DFT results

In2Al5As7 (Cm), neutral As on the In site (site 2 of 2), 42-atom cell, from the pure elements / PBEsol / formation energy: 1.6 eV
In3GaAl3P7 (Imm2), neutral In monovacancy (site 3 of 3), 28-atom cell, from the pure elements / rev-vdW-DF2 (remark: doubtful: it includes the strain energy of another functional's geometry) / formation energy: 3.9 eV
ordered ZnS0.125Se0.875 (P3m1), neutral Se monovacancy (site 5 of 7), 48-atom cell, from the pure elements / PET-OMat-S (machine-learned potential) / formation energy: 3.6 eV
NaBa3SbO6 (R-3c), neutral Na monovacancy, 44-atom cell, from the pure elements / AM05 (remark: doubtful: it includes the strain energy of another functional's geometry) / formation energy: 3.6 eV
ScVCr2O6 (R3), neutral interstitial H atom, 40-atom cell, from the pure elements / PBEsol / formation energy: 0.9 eV
Y2CN2O2 (P63/mmc), neutral C monovacancy, 42-atom cell, from the pure elements / BLYP (remark: doubtful: it includes the strain energy of another functional's geometry) / formation energy: 3.0 eV
NbMnPt14 (P4/mmm), neutral Pt monovacancy (site 2 of 5), 32-atom cell, from the pure elements / PET-OMat-S (machine-learned potential) / formation energy: 0.7 eV
TiNb4TaC6 (P1), neutral C monovacancy (next to 4 Nb and 2 Ti), 36-atom cell, from the pure elements / r2SCAN+SOC (remark: doubtful: it includes the strain energy of another functional's geometry) / formation energy: 0.5 eV
MoCo2Ni (I4/mmm), neutral Mo-on-Ni antisite, 32-atom cell, from the pure elements / MS1 (remark: doubtful: it includes the strain energy of another functional's geometry) / formation energy: 0.6 eV
SrLaTi2O6 (I-42m), neutral La vacancy, 40-atom cell, from the pure elements / PET-MAD-S 1.6 (machine-learned potential) / formation energy: 3.1 eV
CaIr2In7 (I4/mmm), neutral In monovacancy (12-fold site), 30-atom cell, from the pure elements / r²SCAN / formation energy: 1.2 eV
Hf3RhCoCuAl3 (P-6), neutral Rh on the Al site, 27-atom cell, from the pure elements / r²SCAN / formation energy: 0.2 eV